Computed values

Formula & System & Method & Remark & Bilayer energy minus that of the AbC AbC stacking sequence [meV per unit cell] \\
\hline
AbC CaB-stacked ZrSSe on ZrS$_2$, with ZrSSe ordered S-Zr-Se from the bottom & stacking sequence read from the bottom up, capital letters denote anions, lattice-matched by strain & HSE06-D3(BJ) on r²SCAN+rVV10 geometries & not checked against measurements; sensitive to the layer spacing, which this method didn't relax & 116.49 \\